Relaxed structures from a DFT study of the reaction NiCl2* → NiCl* + Cl* on Ni-terminated δ-Ni2Si(100) (axes b < a < c) precovered with 11.5 H per nm²

They can include metastable forms and reference structures, such as a clean host or a free molecule. Learned potentials proposed many of the starting structures, and made any amorphous part.

A slab (H12Ni48Si24), relaxed in rev-vdW-DF2 with the first 32 atoms held:
84
Lattice="10.2355 0 0 -0.551 10.2207 0 0 0 22.5" pbc="T T F"
Ni 0.311 1.679 6
Ni 7.85 4.234 6
Ni 5.154 6.789 6
Ni 2.457 9.344 6
Ni 4.737 0.949 6.646
Ni 2.041 3.504 6.646
Ni 9.58 6.059 6.646
Ni 6.883 8.614 6.646
Si 9.008 0.055 6.872
Si 6.311 2.61 6.872
Si 3.615 5.165 6.872
Si 0.918 7.72 6.872
Si 2.542 1.332 7.232
Si -0.155 3.887 7.232
Si 7.384 6.443 7.232
Si 4.687 8.998 7.232
Ni 8.507 2.226 7.459
Ni 5.81 4.782 7.459
Ni 3.114 7.337 7.459
Ni 0.417 9.892 7.459
Ni 6.777 0.401 8.104
Ni 4.081 2.956 8.104
Ni 1.384 5.511 8.104
Ni 8.923 8.067 8.104
Ni 0.762 2.154 8.508
Ni 8.3 4.709 8.508
Ni 5.604 7.264 8.508
Ni 2.907 9.819 8.508
Ni 9.268 0.329 9.154
Ni 6.571 2.884 9.154
Ni 3.874 5.439 9.154
Ni 1.178 7.994 9.154
Si 9.839 6.329 9.343
Si 7.131 8.88 9.324
Si 4.995 1.22 9.39
Si 2.3 3.778 9.373
Si 8.758 2.495 9.726
Si 6.08 5.06 9.731
Si 3.374 7.621 9.74
Si 0.67 10.162 9.723
Ni 2.782 1.598 9.98
Ni 0.096 4.135 9.961
Ni 7.648 6.698 9.99
Ni 4.923 9.274 10.022
Ni 4.569 3.446 10.526
Ni 1.839 6.03 10.537
Ni 7.24 0.901 10.57
Ni 9.411 8.56 10.575
Ni 7.83 4.186 11.044
Ni 5.168 6.795 11.028
Ni 0.223 1.602 11.05
Ni 2.381 9.309 11.052
Ni 6.875 8.575 11.541
Ni 9.561 6.005 11.593
Ni 4.659 0.905 11.677
Ni 1.94 3.407 11.653
Si 3.608 5.156 11.869
Si 6.256 2.564 12.037
Si 0.869 7.631 12.118
Si 8.412 10.214 12.09
Si 2.434 1.239 12.249
Si 9.984 3.864 12.268
Si 7.392 6.435 12.364
Si 4.729 8.97 12.384
Ni 5.781 4.752 12.502
Ni 3.106 7.304 12.495
Ni 8.44 2.183 12.606
Ni 0.367 9.814 12.635
Ni 6.809 0.375 12.943
Ni 4.003 3.006 12.907
Ni 1.457 5.428 12.921
Ni 8.915 8.048 12.945
H 4.02 1.374 13.23
H 2.325 3.86 13.237
H 1.747 0.543 13.627
H 9.325 3.074 13.605
H 6.562 5.581 13.588
H 3.891 8.117 13.593
H 5.04 3.988 13.738
H 2.505 6.424 13.716
H 7.719 1.386 13.863
H 7.995 7.188 13.881
H -0.413 9.058 13.877
H 5.455 9.6 13.878
